{"compound": "monoclinic Ca3Cu3As4O16", "space_group": "P2_1/c, monoclinic", "method": "r²SCAN", "effective density of states for holes at T = 300 K [per cm³]": 4.2e+20, "energy separation to the next valence band of the same spin [eV]": 0.00, "splitting between the highest spin-up and highest spin-down valence states [eV]": 0.27}
{"compound": "VCo2Pt6", "space_group": "C2/m", "method": "r²SCAN", "3d orbital population per V atom (occupied states)": 3.8, "DOS-weighted average of E − EF over occupied V 3d states [eV]": -2.53, "3d orbital population per Co atom (occupied states)": 7.6, "DOS-weighted average of E − EF over occupied Co 3d states [eV]": -2.67, "5d orbital population per Pt atom (occupied states)": 8.9, "DOS-weighted average of E − EF over occupied Pt 5d states [eV]": -3.86}
{"compound": "orthorhombic NpRhCd2O8", "space_group": "Cmmm, orthorhombic", "method": "r²SCAN", "ΔHf [eV per atom]": -1.57}
{"compound": "orthorhombic ScBaLiSe3", "space_group": "Cmcm, orthorhombic", "method": "r²SCAN", "calculated VBM–CBM gap [eV]": 1.49}